Formula & Symmetry & System & Theory & Remark & Result \\
\hline
gas-phase dissociative ionization e⁻ + MgMeCl → MgCl + CH3⁺ + 2 e⁻ & - & - & CCSD(T)//ωB97X-D3(BJ) & not checked against measurements & 0 K thermochemical limit for the reaction 12.55 eV \\
bare Ir(111) & - & surface Ir atom (bonded to 9 Ir, and to Si of the adsorbate; 0.1 Å above the adsorbate-free surface's top heavy atom; one of 2 alike) beside intact adsorbed SiF2, coverage 0.98 per nm² & RPBE ΔSCF on r2SCAN+rVV10 geometries & its lab check passed, but had no case like this & Ir 4f7/2 core-level binding energy relative to E$_F$ (calibrated against one experimental peak) 60.39 eV; E$_B$(Ir 4f7/2) − E$_B$(substrate Ir 4f7/2) -0.42 eV \\
H abstraction from adsorbed cyclo[C(CH$_2$CH$_3$)(SiH$_2$)CHCHCHCH] giving adsorbed cyclo[C(CH$_2$CH$_3$)(SiH)CHCHCHCH] and adsorbed H on Ni-terminated δ-Ni$_2$Si(100) (b < a < c setting) & - & - & RPBE//rev-vdW-DF2 & not checked against measurements & ΔE$_{rxn}$ (species adsorbed separately) 0.00 eV \\
gaseous Zr(OiPr)2⁻ & - & doublet, anion of: diisopropoxozirconium & ωB97X-D3(BJ) & - & ZPE 5.309 eV \\
SiCl2I2 adsorbed on Si-terminated CoSi2(111) & - & - & rev-vdW-DF2 & this method missed its lab check & adsorbate binding energy (negative = attractive) -0.58 eV; formation energy ΔE$_f$ with respect to gaseous HCl, SiH$_4$, HI and H$_2$ -3.44 eV \\
hydroxylated α-Al$_2$O$_3$(0001) surface (15.3 bridging OH nm⁻²) & - & reaction O-H* + O-InMe2* → (O)2InMe* + CH4 (later ligand exchange; following O-H* + InMe3 → O-InMe2* + CH4; the grafted In is bonded to one O and one OH of the surface), cell cross-section 1.37 nm² parallel to the surface & ωB97M-V//r2SCAN+rVV10 & r2SCAN+rVV10 missed its lab check on barriers & forward activation energy 1.10 eV; activation energy of the reverse reaction starting from the adsorbed products 1.69 eV \\
H_O in a-GaZnO (Ga:Zn = 5:1) & - & averaged over sites & DD-PBE0 & a learned potential made the glass; not checked against measurements & ΔE per H for filling the vacancy from H$_2$(g), q = 0 (empty) → +1 (filled), E$_F$ = E$_{CBM}$ (negative = favorable) 0.94 eV; ΔE per H for filling the vacancy from H$_2$(g), q = +2 (empty) → +1 (filled), E$_F$ = E$_{CBM}$ (negative = favorable) -1.64 eV \\
CaAuIn$_2$ & Cmcm, No. 63 & DFT-r2SCAN optimised structure, a$_0$ < c$_0$ < b$_0$ & DFT (r2SCAN) & - & ρ₀λ product along a (constant mean free path approximation) 17.1 ×10⁻¹⁶ Ω m²; resistivity–mean free path product for transport along b, constant-λ approximation 23.8 ×10⁻¹⁶ Ω m²; ρ₀λ product along c (constant mean free path approximation) 20.9 ×10⁻¹⁶ Ω m²; resistivity scaling figure of merit ρλ (constant-λ approximation, from orientation-averaged σ) 20.2 ×10⁻¹⁶ Ω m² \\
a-Nb$_2$O$_5$ & - & one Ne atom, lowest-energy interstitial site of one cell, centre 2.77 Å from the nearest pristine host atom, shortest contact with the host Ne···O 2.82 Å & PBE0-D3(BJ) on r2SCAN+rVV10 geometries & not checked against measurements; a learned potential made the glass & binding energy of the dissolved species in the host (free gas as zero, negative if bound) -0.03 eV \\
amorphous In$_3$GaZn$_2$O$_8$ capped with amorphous Al$_2$O$_3$ & - & In atom (bonded to 5 O at 2.05 to 2.18 Å; 2.5 Å from the defect's centre; 5.0 Å into the amorphous In3GaZn2O8 from the interface) at an O vacancy with added F (charge +1; 2.6 Å into the amorphous In3GaZn2O8 from the interface) in a stack & r2SCAN ΔSCF on HSE06 geometries & atoms' shifts narrowly missed their lab check; one small model of the interface & In 3d chemical shift relative to the same atom in the absence of the defect 0.43 eV \\
beta-Si$_3$N$_4$ (0001) with 6.0 OH and 6.0 NH groups per nm² & - & reaction C4H12NOSi* + H* → C4H13NOSi at a full inhibitor layer of bis(dimethylamino)dimethylsilane (bound by SiMe2(NMe2)2 + H* → SiC4H12N* + C2H7N; 2.0 per nm²), cell footprint 1.50 nm² & HSE06-D3(BJ)//r2SCAN+rVV10 & r2SCAN+rVV10 missed its lab check on layers' densities and losses; the products lie above the transition state; the slab has a lower form & barrier height 2.68 eV \\
HfO2 & Pca21 & interstitial H, net spin 1 μB at charge 0 and 0 μB at charge -1, in a metastable form at charge 0 & DD-r2SCAN & one charge is never the lowest (negative U) & acceptor level (−1/0) above E$_v$ 3.02 eV; acceptor level (−1/0) below E$_c$ 3.85 eV \\
diamond cubic silicon & Fd$\bar{3}$m, No. 227 & substitutional Fe impurity, energetically preferred configuration in each charge state & hybrid DFT (HSE06) & - & relaxation volume for q = +1, E$_F$ at the VBM 2.0 Å3; defect relaxation volume in charge state +1 at E$_F$ = E$_{CBM}$ -0.9 Å3; min. slope of formation energy vs. (001) biaxial tensile strain across orientational variants of the defect, q = +1, E$_F$ = VBM -60 meV/%; biaxial strain coefficient of the defect formation energy ((001) plane, tensile positive), highest value over all orientations, charge state +1, Fermi energy at the valence-band edge 75 meV/%; strain derivative of the defect formation energy for uniaxial stress along [110] (tensile strain positive), charge state +1, E$_F$ at the VBM, minimum over defect orientations -28 meV/%; maximum strain derivative of the defect formation energy over orientations, uniaxial tension along [110], charge state +1, Fermi level at the VBM 35 meV/% \\
isolated neutral Li–Li diatomic system & - & most stable electronic state found, E = 0 for the dissociated atoms & scalar-relativistic ωB97M-V & not checked against measurements & interaction energy at a separation of 0.05 Å 2024.3 eV; interaction energy at a separation of 0.07 Å 1317.6 eV; interaction energy at a separation of 0.1 Å 812.1 eV; interaction energy at a separation of 0.125 Å 590.5 eV; interaction energy at a separation of 0.15 Å 451.2 eV; interaction energy at a separation of 0.2 Å 290.4 eV \\
amorphous InGaZnO$_4$ & - & Zn atom (bonded to 4 O; 2.11 Å from the defect) at an O vacancy (charge +2; the missing O was bonded to 1 In, 1 Ga and 2 Zn; nearest metals Ga at 2.0 Å, Zn at 2.1 Å, Zn at 2.2 Å, In at 2.4 Å and Ga at 3.5 Å) & LAK on r2SCAN geometries & such values missed their lab check; a learned potential made the glass & ⁶⁷Zn quadrupolar coupling constant C_Q 24.2 MHz \\
cyclo[CCHCHCHCH] adsorbed on Ni/Si-terminated NiSi(111) precovered with 13.0 Si per nm² & - & 1.16 nm² of surface per periodic cell & rev-vdW-DF2 & - & total net Bader charge summed over the adsorbate atoms -1.28 e; adsorption-induced work function change -0.24 eV; highest harmonic vibrational frequency of the adsorbate 3126 1/cm \\
gaseous GaC2H8N in the saturated vapor over solid Ga3(NMe2)3H6 & - & molecular crystal, sp. gr. P21/c, Z(primitive) = 4 & rev-vdW-DF2 & this method missed its lab check on differences between like compounds; melting and decomposition are ignored; this method overstates metal-organics' vapor pressures, on average over tenfold; this functional's sublimation energies depend on the pseudopotentials & mole fraction at the temperature giving a vapor pressure of 1 Torr 8.5e-05 \\
single Mo adatom on the Cu_0.75Sb_0.25 top layer of Cu(100) & - & - & r2SCAN+rVV10 & a lower site may have been missed; the adatom is metastable, as it's lower once it enters or rearranges the surface; the added element's arrangement is assumed & d$_{min}$(adatom–Cu) at the lowest-energy adsorption site 2.53 Å; adsorption height at the most stable site, measured from the clean surface's topmost atom 1.40 Å; net atomic charge from Bader analysis at the most stable site 0.43 e; absolute Hirshfeld spin moment of the adatom at its most stable site 3.98 Bohr magnetons \\
adsorbed layer of oxygen atoms on the N termination of epsilon-TaN(10$\bar{1}$1) & - & 1.12 nm² of surface per periodic cell & rev-vdW-DF2 & not checked against measurements; the surface itself rearranges; at best metastable in rev-vdW-DF2; may be far too high, as forms that rebuild the surface were set aside & mean formation energy per adsorbate at 21.4 per nm², against O$_2$(g) -2.35 eV \\
gaseous NClBr⁺ & - & singlet, cation of: bromochloronitrogen & ωB97X-D3(BJ) & - & charge on the N atom from Hirshfeld population analysis (HPA) 0.07 e; charge on the Cl atom from Hirshfeld population analysis (HPA) 0.42 e; charge on the Br atom from Hirshfeld population analysis (HPA) 0.51 e \\
reaction RuCp2* → Ru(cyclo[CCHCHCHCH])(Cp)* + H* on Ru(0001) precovered with 3.8 NH per nm² & - & 1.59 nm² of surface per periodic cell & harmonic transition-state theory on rev-vdW-DF2 & this method missed its lab check on clean surfaces' barriers; may be too fast, as any rise to the separated fragments isn't counted & log10(k$_f$/s⁻¹) at 200 °C 10.4; log10(k$_f$/s⁻¹) at 300 °C 10.8; log10(k$_f$/s⁻¹) at 400 °C 11.1 \\
gas-phase dissociative electron attachment e⁻ + IrCp(PH3) → IrCp⁻ + PH3 & - & - & ωB97M-V//ωB97X-D3(BJ) & not checked against measurements & 0 K thermochemical limit for the reaction 1.21 eV \\
the aqueous cleavage of the Si-C bond of Si(OH)3-CH2SiH3 (a cluster model of SiC or SiCO) by water & - & 2 further explicit waters, in pure water, direct path with no adduct & ωB97M-V/C-PCM//B3LYP-D4 & this method missed its lab check; the change with temperature is unreliable & log10 k (Eyring, per bond, k in s⁻¹, 80 °C, pure water) -17.8; log10 k (Eyring, per bond, k in s⁻¹, 160 °C, pure water) -13.9 \\
first transition state in the aqueous cleavage of the Si-O bond of Si(OH)3-OAs(OH)2 (a cluster model of arsenic-doped oxide) by H3PO4 & - & 3 further explicit waters, etchant at 1 mol/L, associative path; at this point: Si-O forms & B3LYP-D4/C-PCM & - & length of the Si–O bond to the leaving group 1.648 Å; magnitude of the imaginary vibrational frequency 124 1/cm; d(Si–O) of the forming bond 2.174 Å; angle between the forming bond and the leaving-group bond 83 ° \\
F interstitial in amorphous In-Ga-O (In:Ga = 3:1) & - & fluoride site at q = -1, bond lengths F–Ga 1.95 Å and F–In 2.33 Å, E$_F$ at the CBM, referenced to ½F$_2$ & HISS & a learned potential made the glass; not checked against measurements; one site in one model & defect formation energy, q = -1 -3.05 eV \\
silicon carbide & F$\bar{4}$3m, No. 216 & fully relaxed (111)[1$\bar{1}$0] shear deformation & DFT (r2SCAN) & - & true shear stress at a shear strain of 1.4% 2.32 GPa; true shear stress at a shear strain of 3.5% 5.78 GPa; true shear stress at a shear strain of 7% 11.3 GPa; true shear stress at a shear strain of 10.5% 16.5 GPa; true shear stress at a shear strain of 14% 21.1 GPa; true shear stress at a shear strain of 17.5% 25.1 GPa \\
aqueous cleavage of the Ti-N bond of Ti(NH2)3-NHTi(NH2)3 (a cluster model of a nitrogen-rich nitride of Ti) by F⁻ & - & 3 added explicit waters, c(etchant) = 1 mol/L, via initial addition of the new group to the metal & ωB97M-V/SMD//B3LYP-D4 & this method missed its lab check; no saddle was found, so a constrained structure stands in for it; includes the metal's uptake of water; the metal may hold too few waters; forms with a further bridge, which can be much lower, were left out & electronic energy change from the isolated reactants to transition state 2 (Ti-N bond dissociation) -375.3 kJ mol⁻¹ \\
reaction of TaCl$_5$ with SiH$_4$ to form Ta(SiH$_3$)Cl$_4$ and HCl in the gas phase & - & - & transition-state theory with Eckart tunneling on PW6B95-D3(BJ)//ωB97X-D3(BJ) & not checked against measurements & log10 k$_{HPL}$ at 100 °C (k in cm³/molecule/s) -32.4; log10 k$_{HPL}$ at 200 °C (k in cm³/molecule/s) -28.1; log10 k$_{HPL}$ at 300 °C (k in cm³/molecule/s) -25.3; log10 k$_{HPL}$ at 400 °C (k in cm³/molecule/s) -23.3 \\
amorphous SiO$_2$ surface with an OH density of 4.1 nm⁻² & - & reaction O-H* + Ru(EtCp)2 → O-Ru(EtCp)* + EtCpH (Ru(EtCp)2 = bis(ethylcyclopentadienyl)ruthenium) at a full inhibitor layer of (dimethylamino)trimethylsilane (bound by SiMe3(NMe2) + H* → SiC3H9* + C2H7N; 2.8 per nm²), cell footprint 1.45 nm² & r2SCAN+rVV10 & an unconfirmed saddle; one patch of a glass that a learned potential made; the slab has a lower form & interatomic distance between the reacting hydrogen and carbon atoms at the transition state 1.30 Å; interatomic distance between the reacting ruthenium and oxygen atoms at the transition state 2.26 Å; interatomic distance between the reacting oxygen and hydrogen atoms at the transition state 1.30 Å; reacting Ru-C distance at the transition state, shortest of 5 2.20 Å; longest reacting Ru–C distance at the TS (of 5) 2.95 Å \\
gaseous GeEt3 & - & name: triethylgermanium & ωB97X-D3(BJ) & - & centre-to-ligand Ge–C distance 1.974 Å; θ(C–Ge–C) 109 ° \\
reaction SiH4* + Cl* → SiH3* + HCl* on Si-terminated C54-TiSi2(111) precovered with 10.3 Cl per nm² & - & 1.36 nm² of surface per periodic cell & optB88-vdW//rev-vdW-DF2 & not checked against measurements; the surface itself rearranges; the layer rearranges into a lower form than its reference; an adsorbed state may be short-lived; the layer has a lower arrangement that the search missed; may include a further rebuilding of the surface & ΔE$_{rxn}$ (species adsorbed separately) 0.94 eV \\
cubic yttrium(III) oxide & Ia$\bar{3}$, No. 206 & Cu interstitial defect & r2SCAN with HSE06 band edges & a lower state may be missing; less sure for a partly filled d or f shell; the carriers may be the host's own; the host's gap may be too narrow & double donor level (+1/+2) above E$_v$ 1.33 eV; double donor level (+1/+2) below E$_c$ 4.32 eV \\